At the r²SCAN level, a Zn atom (bonded to 4 O at 1.91 to 2.03 Å) in amorphous InGaZnO4 (a-InGaZnO4) (melt-quench model no. 3, without defects) (remark: such values missed their lab check; a learned potential made the glass) shows a ⁶⁷Zn quadrupole coupling C_Q (eQV_zz/h) of 17.1 MHz and a η (EFG) of 0.76.